Ti₃N₂ (No. 167)
functional: r²SCAN+rVV10
adhesion energy per unit area on α-Al2O3(0001) calculated with r2SCAN+rVV10: 1.98 J m⁻²
excess energy of the interface with α-alumina(0001) at the r²SCAN+rVV10 level: 3.14 J m⁻²
r2SCAN+rVV10 ratio of work of adhesion on sapphire(0001) to work of cohesion: 0.33